DFT results

compound	symmetry	system	theory	remark	result
orthorhombic NaAlPoTe	Ima2	-	PET-MAD-S 1.6 (machine-learned potential)	-	Voigt–Reuss–Hill shear modulus 8.91 GPa; E_VRH 23.66 GPa; highest zone-center phonon frequency of the computed cell 338.8 cm⁻¹; energy relative to the composition-weighted average of NaAlPo2 and NaAlTe2 in their I4/mcm forms 7.252 meV per atom; Poisson's ratio (Hill) 0.327; longitudinal wave velocity of the polycrystalline aggregate 2.576 km s⁻¹
monoclinic Li6YLuP4	C2/m	-	PBEsol	-	Voigt–Reuss–Hill shear modulus 57.35 GPa; E_VRH 133.3 GPa; Poisson's ratio (Hill) 0.163; longitudinal wave velocity of the polycrystalline aggregate 6.054 km s⁻¹; vt (polycrystal) 3.844 km s⁻¹; Debye temperature from elastic constants 506.8 K
Bi2O2BrI	P4mm	-	PET-OMat-S+D3(BJ) (machine-learned potential)	-	Voigt–Reuss–Hill shear modulus 19.41 GPa; E_VRH 49.53 GPa; elastic stiffness constant C11 110.5 GPa; elastic stiffness constant C12 51.36 GPa; elastic stiffness constant C13 19.56 GPa; elastic stiffness constant C33 26.67 GPa
LiAlSi	F-43m	-	LDA	-	Voigt–Reuss–Hill shear modulus 55.91 GPa; E_VRH 131.9 GPa; elastic stiffness constant C11 132.6 GPa; elastic stiffness constant C12 36.79 GPa; elastic stiffness constant C44 61.97 GPa; highest zone-center phonon frequency of the computed cell 411.1 cm⁻¹
tetragonal CaMgScAg3	I4/mmm	-	PET-OMAD-S (machine-learned potential)	-	Voigt–Reuss–Hill shear modulus 15.21 GPa; E_VRH 41.86 GPa; highest zone-center phonon frequency of the computed cell 222.6 cm⁻¹; energy relative to the composition-weighted average of Ca2ScAg3 and Mg2ScAg3 in their P4/mmm forms 10.95 meV per atom; Poisson's ratio (Hill) 0.376; longitudinal wave velocity of the polycrystalline aggregate 3.619 km s⁻¹
rhombohedral Mg3MnSe2Te2	R3m	-	PET-OMat-S+D3(BJ) (machine-learned potential)	not the ground state	Voigt–Reuss–Hill shear modulus 11.15 GPa; E_VRH 30.80 GPa; elastic stiffness constant C11 60.52 GPa; elastic stiffness constant C12 34.39 GPa; elastic stiffness constant C13 32.41 GPa; elastic stiffness constant C33 69.38 GPa
tetragonal ZrVNi2Ge4	P4mm	-	MACE-MPA-0 (machine-learned potential)	-	Voigt–Reuss–Hill shear modulus 62.10 GPa; E_VRH 159.0 GPa; elastic stiffness constant C11 185.3 GPa; elastic stiffness constant C12 100.1 GPa; elastic stiffness constant C13 93.05 GPa; elastic stiffness constant C33 150.0 GPa
HfNi6Ge	P-6m2	-	MACE-MPA-0 (machine-learned potential)	-	Voigt–Reuss–Hill shear modulus 54.71 GPa; E_VRH 148.3 GPa; elastic stiffness constant C11 260.1 GPa; elastic stiffness constant C12 138.4 GPa; elastic stiffness constant C13 118.8 GPa; elastic stiffness constant C33 264.8 GPa
BaAuCd3	I4mm	-	PET-OMat-S (machine-learned potential)	-	Voigt–Reuss–Hill shear modulus 13.82 GPa; E_VRH 37.43 GPa; elastic stiffness constant C11 55.72 GPa; elastic stiffness constant C12 32.91 GPa; elastic stiffness constant C13 36.45 GPa; elastic stiffness constant C33 65.25 GPa
triclinic LuMoO4F	P-1	-	PBEsol	-	Voigt–Reuss–Hill shear modulus 26.42 GPa; E_VRH 70.34 GPa; Poisson's ratio (Hill) 0.331; longitudinal wave velocity of the polycrystalline aggregate 4.422 km s⁻¹; vt (polycrystal) 2.220 km s⁻¹
hexagonal Ni4GaAs3	P-6m2	-	PET-OMat-S (machine-learned potential)	-	Voigt–Reuss–Hill shear modulus 41.00 GPa; E_VRH 111.7 GPa; elastic stiffness constant C11 171.0 GPa; elastic stiffness constant C12 123.6 GPa; elastic stiffness constant C13 106.0 GPa; elastic stiffness constant C33 202.4 GPa
ZrPSe	Immm	-	PET-OMat-S (machine-learned potential)	-	Voigt–Reuss–Hill shear modulus 59.23 GPa; E_VRH 148.4 GPa; Poisson's ratio (Hill) 0.253; longitudinal wave velocity of the polycrystalline aggregate 5.592 km s⁻¹; vt (polycrystal) 3.217 km s⁻¹; Debye temperature from elastic constants 395.4 K
rhombohedral BeMg4S4Te	R3m	-	PET-OMAD-S (machine-learned potential)	-	Voigt–Reuss–Hill shear modulus 14.38 GPa; E_VRH 39.57 GPa; elastic stiffness constant C11 70.66 GPa; elastic stiffness constant C12 44.05 GPa; elastic stiffness constant C13 37.13 GPa; elastic stiffness constant C33 104.7 GPa
monoclinic AlGa3S4Te2	Cm	-	PET-OMAD-S (machine-learned potential)	-	Voigt–Reuss–Hill shear modulus 19.35 GPa; E_VRH 46.93 GPa; highest zone-center phonon frequency of the computed cell 437.6 cm⁻¹; energy relative to the composition-weighted average of Ga2S2Te and Al2S2Te in their I41md forms -0.233 meV per atom; Poisson's ratio (Hill) 0.212; longitudinal wave velocity of the polycrystalline aggregate 3.594 km s⁻¹
monoclinic silver bismuthate (AgBiO3)	C2/m	-	PBEsol	-	Voigt–Reuss–Hill shear modulus 17.40 GPa; E_VRH 48.73 GPa; Poisson's ratio (Hill) 0.400; longitudinal wave velocity of the polycrystalline aggregate 3.607 km s⁻¹; vt (polycrystal) 1.472 km s⁻¹; Debye temperature from elastic constants 200.8 K
zinc-blende magnesium selenide	-	at 1 GPa	PBEsol	-	Voigt–Reuss–Hill shear modulus 14.51 GPa; E_VRH 39.83 GPa; elastic stiffness constant C11 62.53 GPa; elastic stiffness constant C12 47.01 GPa; elastic stiffness constant C44 22.02 GPa
monoclinic Ba5Sb2P2	Cc	-	PET-OMAD-S (machine-learned potential)	-	Voigt–Reuss–Hill shear modulus 14.11 GPa; E_VRH 36.88 GPa; highest zone-center phonon frequency of the computed cell 267.8 cm⁻¹; energy relative to the composition-weighted average of Ba5P4 and Ba5Sb4 in their Cmce forms 27.65 meV per atom; Poisson's ratio (Hill) 0.307; longitudinal wave velocity of the polycrystalline aggregate 3.133 km s⁻¹
Ba2LiO2Br	R-3m	-	PBEsol	-	Voigt–Reuss–Hill shear modulus 14.26 GPa; E_VRH 38.71 GPa; elastic stiffness constant C11 70.51 GPa; elastic stiffness constant C12 35.19 GPa; elastic stiffness constant C13 30.72 GPa
rhombohedral Sr3GeN3	R-3	-	PBEsol	-	Voigt–Reuss–Hill shear modulus 41.21 GPa; E_VRH 103.2 GPa; elastic stiffness constant C11 131.3 GPa; elastic stiffness constant C12 43.25 GPa; elastic stiffness constant C13 43.09 GPa
Y2PtAg	Amm2	-	PET-OMAD-S (machine-learned potential)	-	Voigt–Reuss–Hill shear modulus 26.44 GPa; E_VRH 71.97 GPa; Poisson's ratio (Hill) 0.361; longitudinal wave velocity of the polycrystalline aggregate 3.695 km s⁻¹; vt (polycrystal) 1.723 km s⁻¹; Debye temperature from elastic constants 204.9 K
orthorhombic K3VS2Se2	Cmm2	-	SevenNet-0 (machine-learned potential)	-	Voigt–Reuss–Hill shear modulus 1.43 GPa; E_VRH 3.98 GPa; Poisson's ratio (Hill) 0.390; longitudinal wave velocity of the polycrystalline aggregate 2.422 km s⁻¹; vt (polycrystal) 1.030 km s⁻¹; Debye temperature from elastic constants 88.56 K
trigonal Cd6SSe2Te3	P3m1	-	PET-OMAD-S (machine-learned potential)	-	Voigt–Reuss–Hill shear modulus 14.05 GPa; E_VRH 38.20 GPa; elastic stiffness constant C11 64.11 GPa; elastic stiffness constant C12 37.35 GPa; elastic stiffness constant C13 32.59 GPa; elastic stiffness constant C33 75.33 GPa
MgCd2Zn3Se6	P3m1	-	PET-MAD-S 1.6 (machine-learned potential)	-	Voigt–Reuss–Hill shear modulus 20.60 GPa; E_VRH 54.70 GPa; elastic stiffness constant C11 79.74 GPa; elastic stiffness constant C12 38.92 GPa; elastic stiffness constant C13 34.91 GPa; elastic stiffness constant C33 99.86 GPa
Ba2CuZnSn2	P-6m2	-	PET-OMAD-S (machine-learned potential)	-	Voigt–Reuss–Hill shear modulus 19.57 GPa; E_VRH 50.17 GPa; elastic stiffness constant C11 74.09 GPa; elastic stiffness constant C12 36.54 GPa; elastic stiffness constant C13 22.22 GPa; elastic stiffness constant C33 48.42 GPa
Sr5Mg3Ge4	P-43m	-	PET-OMAD-S (machine-learned potential)	-	Voigt–Reuss–Hill shear modulus 11.54 GPa; E_VRH 30.99 GPa; highest zone-center phonon frequency of the computed cell 195.6 cm⁻¹; energy relative to the composition-weighted average of Mg2Ge and Sr2Ge in their Fm-3m forms 20.81 meV per atom; Poisson's ratio (Hill) 0.343; longitudinal wave velocity of the polycrystalline aggregate 3.636 km s⁻¹
tetragonal Ag5Cu3	P4/mmm	-	EAM (force field)	-	Voigt–Reuss–Hill shear modulus 35.80 GPa; E_VRH 97.54 GPa; elastic stiffness constant C11 175.8 GPa; elastic stiffness constant C12 73.40 GPa; elastic stiffness constant C13 107.1 GPa; elastic stiffness constant C33 135.4 GPa
Nb4C2PS	P-6m2	-	SevenNet-l3i5 (machine-learned potential)	-	Voigt–Reuss–Hill shear modulus 68.03 GPa; E_VRH 180.6 GPa; elastic stiffness constant C11 253.8 GPa; elastic stiffness constant C12 114.7 GPa; elastic stiffness constant C13 144.1 GPa; elastic stiffness constant C33 257.9 GPa
tetragonal MgTiAgIn	P4mm	-	PET-OMat-S (machine-learned potential)	-	Voigt–Reuss–Hill shear modulus 35.67 GPa; E_VRH 91.59 GPa; elastic stiffness constant C11 107.0 GPa; elastic stiffness constant C12 47.88 GPa; elastic stiffness constant C13 56.80 GPa; elastic stiffness constant C33 98.90 GPa
tetragonal V4TiC4	I4/m	-	PET-OMAD-S (machine-learned potential)	-	Voigt–Reuss–Hill shear modulus 152.5 GPa; E_VRH 377.8 GPa; elastic stiffness constant C11 469.1 GPa; elastic stiffness constant C12 121.5 GPa; elastic stiffness constant C13 106.3 GPa; elastic stiffness constant C33 565.5 GPa
tetragonal MgCdZn2Te4	P-4m2	-	PET-OMat-S (machine-learned potential)	-	Voigt–Reuss–Hill shear modulus 16.69 GPa; E_VRH 43.70 GPa; elastic stiffness constant C11 63.98 GPa; elastic stiffness constant C12 18.41 GPa; elastic stiffness constant C13 31.29 GPa; elastic stiffness constant C33 53.68 GPa
rhombohedral MgSi2	R-3m	-	PET-OMAD-S (machine-learned potential)	-	Voigt–Reuss–Hill shear modulus 43.84 GPa; E_VRH 108.2 GPa; elastic stiffness constant C11 144.3 GPa; elastic stiffness constant C12 43.88 GPa; elastic stiffness constant C13 32.47 GPa; elastic stiffness constant C33 110.7 GPa
trigonal Zn2Hg2Se3Te	P3m1	-	Stillinger-Weber (force field)	-	Voigt–Reuss–Hill shear modulus 21.68 GPa; E_VRH 57.84 GPa; elastic stiffness constant C11 93.77 GPa; elastic stiffness constant C12 46.19 GPa; elastic stiffness constant C13 38.93 GPa; elastic stiffness constant C33 87.90 GPa